First-principles data

* Co₂Al₃ [I4/mmm, #139], (107) facet: DFT-r2SCAN surface formation energy 1.92 J/m^2
* LaSc₂O₄ [Cmcm, #63], (001) facet: r2SCAN+rVV10 surface formation energy 1.52 J/m^2
* AgAuGa₂Te₂Se₂ [C2, #5], (111̄) facet: r2SCAN+rVV10 surface formation energy 0.36 J/m^2
* higher manganese silicide Mn₄Si₇, (104) facet, spin polarisation off: DFT-PBEsol (remark: may be polar) surface formation energy 2.45 J/m^2
* Ba₂Nb₅O₉ [P4/mmm, #123], (001) facet: DFT-r2SCAN surface formation energy 1.11 J/m^2
* Bi₂GeO₅ [Cmc2₁, #36], (310) facet: DFT-r2SCAN surface formation energy 0.72 J/m^2
* BaMg₂ [P6₃/mmc, #194], (101̄2) facet: DFT-r2SCAN surface formation energy 0.57 J/m^2
* m-Co₄Al₁₃ [C2/m, #12], (110) facet, spin polarisation off: DFT-r2SCAN surface formation energy 1.51 J/m^2
* As₂TeSe₂ [C2/m, #12], (201) facet: r2SCAN+rVV10 surface formation energy 0.21 J/m^2
* Mg4Al3Os(HPO4)4(PO4)4·8H2O [P1], (001) surface: DFT-r2SCAN surface formation energy 0.59 J/m^2
* HfZr₄N₄ [I4/m, #87], (001) facet: r2SCAN+rVV10 surface formation energy 1.82 J/m^2
* BaTl₈ [I4/mmm, #139], (211) facet: r2SCAN+rVV10 surface formation energy 0.56 J/m^2
* InSnTe₂ [R3̄m, #166], (101̄1) facet: r2SCAN+rVV10 surface formation energy 0.39 J/m^2
* Cu2GeSeS2 [Imm2], (101) surface: DFT-r2SCAN surface formation energy 0.40 J/m^2
* Ba₈Sr₇Bi₈CdIn₈O₄₈ [P1, #1], (012̄) facet: DFT-r2SCAN surface formation energy 1.14 J/m^2
* Pb24ZrTi7O40 [P1], (110) surface: DFT-r2SCAN (remark: perhaps lowered by a distortion) surface formation energy 0.49 J/m^2
* BaRh₅P₂ [Immm, #71], (121) facet: DFT-r2SCAN surface formation energy 1.36 J/m^2
* ErFeRu [Imma, #74], (211) facet: r2SCAN+rVV10 surface formation energy 2.20 J/m^2
* Nb₂Mn₃Co [P6₃/mmc, #194], (112̄0) facet: DFT-r2SCAN surface formation energy 2.37 J/m^2
* Hf₅AgSn₃ [P6₃/mcm, #193], (0001) facet: r2SCAN+rVV10 (remark: perhaps lowered by a distortion) surface formation energy 1.83 J/m^2
* Co₃B [Pnma, #62], (011) facet: DFT-r2SCAN surface formation energy 2.69 J/m^2
* SrCu2GeS4 [P3221], (01-12) surface: DFT-r2SCAN surface formation energy 0.57 J/m^2
* La₂C₂F [C2/c, #15], (100) facet: DFT-r2SCAN surface formation energy 0.50 J/m^2
* Zn₃Ga₂Se₆ [C2, #5], (211̄) facet: DFT-r2SCAN surface formation energy 0.46 J/m^2